Simulation summary

Task: estimate the PBEsol+DMFT result for NbTi₃O₈ in Pmm2, No. 25.
Answer: largest screened d-shell local moment in the paramagnetic phase 0.142 μ_B and highest instantaneous on-site magnetic moment of the d electrons 1.362 μ_B

Q: What does PBEsol+DMFT give for KMoPO₅Cl in P4/nmm, No. 129?
A: The largest screened d-shell local moment in the paramagnetic phase is 0.943 μ_B and the highest instantaneous on-site magnetic moment of the d electrons is 1.683 μ_B.

Task: estimate the PBEsol+DMFT result for TiCo₄Cu in F-43m, No. 216.
Answer: largest screened d-shell local moment in the paramagnetic phase 0.478 μ_B, highest instantaneous on-site magnetic moment of the d electrons 1.622 μ_B and ratio of the quasiparticle effective mass to the band mass 1.772

Q: What does PBEsol+DMFT give for Na₄NiTeO₆ in P-1, No. 2?
A: The largest screened d-shell local moment in the paramagnetic phase is 1.886 μ_B and the highest instantaneous on-site magnetic moment of the d electrons is 1.918 μ_B.

Q: What does PBEsol+DMFT give for CaFe₃O₄ in Pm-3m, No. 221?
A: The largest screened d-shell local moment in the paramagnetic phase is 3.864 μ_B and the highest instantaneous on-site magnetic moment of the d electrons is 3.881 μ_B.

Q: What does PBEsol+DMFT give for a (110)-oriented surface of Fe₂CoPt₂Ni in P4mm, No. 99 (3.7 Å slab)?
A: The largest screened d-shell local moment in the paramagnetic phase is 2.954 μ_B and the highest instantaneous on-site magnetic moment of the d electrons is 3.066 μ_B.

Task: estimate the PBEsol+DMFT result for a (110)-oriented surface of Co₂NiGa₃ in P4/mmm, No. 123 (3.9 Å slab).
Answer: largest screened d-shell local moment in the paramagnetic phase 1.103 μ_B, highest instantaneous on-site magnetic moment of the d electrons 1.624 μ_B and ratio of the quasiparticle effective mass to the band mass 3.531

Q: What does PBEsol+DMFT give for PdSe2 in Pa-3?
A: The largest screened d-shell local moment in the paramagnetic phase is 0.079 μ_B, the highest instantaneous on-site magnetic moment of the d electrons is 0.895 μ_B and the ratio of the quasiparticle effective mass to the band mass is 1.087.

Q: What does PBEsol+DMFT give for L12 Fe3Pt in Pm-3m?
A: The largest screened d-shell local moment in the paramagnetic phase is 2.273 μ_B and the highest instantaneous on-site magnetic moment of the d electrons is 2.642 μ_B.

Task: estimate the PBEsol+DMFT result for Sr2FeTaO6 in Fm-3m (remark: not the ground state).
Answer: largest screened d-shell local moment in the paramagnetic phase 4.679 μ_B and highest instantaneous on-site magnetic moment of the d electrons 4.709 μ_B

Task: estimate the PBEsol+DMFT result for the point defect Br_S in Mn₂GeS₄ in I4₁/amd, No. 141 (1/16 substitution).
Answer: largest screened d-shell local moment in the paramagnetic phase 4.104 μ_B and highest instantaneous on-site magnetic moment of the d electrons 4.199 μ_B

Q: What does PBEsol+DMFT give for Se substituting for B in Ir3NiB3 in R-3 (8.33% Se)?
A: The largest screened d-shell local moment in the paramagnetic phase is 0.092 μ_B and the highest instantaneous on-site magnetic moment of the d electrons is 1.052 μ_B.